DFT results

crystal; system; functional; remark; quadrupole coupling C_Q of ¹⁷O [MHz]
InGaZnO4 quenched into the amorphous state at 3 K ps⁻¹; O atom (bonded to 2 In and 2 Ga at 1.99 to 2.24 Å), defect-free, quenched sample 8; HSE06 on r2SCAN geometries; "such values missed their lab check; a learned potential made the glass; the sign means little, as η is near 1"; -2.04